Computed values

| Compound | Symmetry | System | Theory | Remark | Result |
|---|---|---|---|---|---|
| Ba4LaAu7F32 | P1 | - | r²SCAN | - | net magnetic moment 0.00 μB/atom |
| half-Heusler LiMgAs | - | - | r²SCAN+rVV10 | - | density 3.03 g/cm³; energy above competing phases -90 meV/atom; cohesive energy 3.05 eV/atom |
| Ba8 Cd1 O16 Sn7 | Cm | - | r²SCAN | - | electronic permittivity by r2SCAN 5.35 |
| Nb1 Te4 Tl3 | I-43m | - | r²SCAN+rVV10 | - | bulk modulus 22 GPa |
| Sb1 Si1 Te3 | R-3 | - | r²SCAN+rVV10 | - | density 5.46 g/cm³; energy above competing phases -25 meV/atom; cohesive energy 3.16 eV/atom |
| Ga1 Li1 Se4 Sn1(114) | I-4 | - | r²SCAN+rVV10 | - | surface energy 0.64 J/m2 |
| strontium chromate(114) | I4<sub>1</sub>/a | nonmagnetic calculation | r²SCAN | perhaps lowered by a distortion | surface energy 0.54 J/m2 |
| Cd4 Se3 Te1 | I-42m | - | r²SCAN+rVV10 | - | formation energy -0.67 eV/atom |
| Bi7 F9 O6 | Aem2 | - | r²SCAN | - | flatness of the equilibrium shape 1.07; share of the equilibrium shape on its main form of face 36 % |
| Ca2 Co1 O7 Si2 | P-42<sub>1</sub>m | - | r²SCAN | - | elongation of the equilibrium shape 1; flatness of the equilibrium shape 1.5; share of the equilibrium shape on its main form of face 61 %; mean surface energy of the equilibrium shape 0.99 J/m²; formation energy of a 5 nm particle -2.787 eV per atom |
| Br1 F2 Nd1 | P2<sub>1</sub>/m | - | HSE | 4f levels left out | calculated least direct gap 5.64 eV |
| gold(I) fluoride | Fm-3m | - | r²SCAN | - | volume 15.4 Å³/atom |
| Ni4 P2 Y1 | P4<sub>2</sub>/mnm | - | r²SCAN | - | density 7.18 g/cm³; energy above competing phases 9 meV/atom; cohesive energy 5.06 eV/atom; states at Fermi level 0.72 per eV per atom |
| La2NiBi | Pnma | - | r²SCAN | - | net magnetic moment 0.00 μB/atom |
| Ag1 Cd1 Ga1 Te3 | C222 | - | r²SCAN+rVV10 | - | formation energy -0.35 eV/atom |
| Mg4 S6 Si1(100) | Cc | - | r²SCAN | - | surface energy 0.49 J/m2 |